When KV₂SbO₈ (Pnma) is calculated with r2SCAN shifted to the HSE06 gap, the refractive index at 589 nm for light polarized along a is 1.99, the refractive index at 589 nm for light polarized along b is 1.91 and the refractive index for 589 nm light polarised parallel to the c-axis is 1.97.

When PdRuF₆ (P3̄1c) is calculated with r2SCAN shifted to the HSE06 gap, the ordinary refractive index at 589 nm is 2.24 and the refractive index for 589 nm light polarised parallel to the c-axis is 2.51.

When green phase BaTm₂CuO₅ is calculated with r2SCAN shifted to the HSE06 gap, the refractive index at 589 nm for light polarized along a is 2.08, the refractive index at 589 nm for light polarized along b is 2.07 and the refractive index for 589 nm light polarised parallel to the c-axis is 1.97.

When C₅H₉N₂O₈Yb (C222₁) is calculated with r2SCAN+rVV10 shifted to the HSE06 gap, the refractive index at 589 nm for light polarized along a is 1.55, the refractive index at 589 nm for light polarized along b is 1.57 and the refractive index for 589 nm light polarised parallel to the c-axis is 1.52.

We ran r2SCAN+rVV10 shifted to the HSE06 gap on RbTlGeOS₂ (C2/m) and found that its refractive index at 589 nm for light polarized along b is 2.19, its RI at 589 nm (close to the ab-plane normal) is 2.22 and its 589 nm refractive index along an indicatrix axis inclined at 4° to a is 2.37.

We ran r2SCAN shifted to the HSE06 gap on Li₃RhH₆ (Pnma) and found that its refractive index at 589 nm for light polarized along a is 2.10, its refractive index at 589 nm for light polarized along b is 2.12 and its refractive index for 589 nm light polarised parallel to the c-axis is 2.03.

We ran r2SCAN+U shifted to the HSE06 gap on Ce₄MgTi₃O₁₂ (P1̄) and found that its refractive index n for 589 nm light polarised at 11° to the c axis is 1.76, its refractive index at 589 nm for light polarized along a is 2.62 and its refractive index at 589 nm in a direction 12° from the b axis is 3.00.

We ran r2SCAN+rVV10 shifted to the HSE06 gap on Rb₄NpPu₃S₈ (R3̄m) and found that its ordinary refractive index at 589 nm is 2.39 and its refractive index for 589 nm light polarised parallel to the c-axis is 2.22.